Simulation summary

| Formula | Space group | System | Functional | Formation enthalpy [eV per atom] |
|---|---|---|---|---|
| rhombohedral KNi4Sb2 | R-3m | - | DFT (r2SCAN) | -0.24 |
| Mg15Sn | P-6m2 | - | DFT (r2SCAN) | -0.02 |
| orthorhombic La3PS2 | Immm | without spin polarization | DFT (r2SCAN) | -2.28 |
| double perovskite Sr2CoTeO6 | - | - | DFT (r2SCAN) | -2.13 |